DFT-r2SCAN gives WMoNi14 (P4/mmm) a net spin moment of 0.20 Bohr magnetons per atom. DFT-r2SCAN predicts that UNpIr₆ (#123) has a g(E_F) of 0.57 per eV per atom.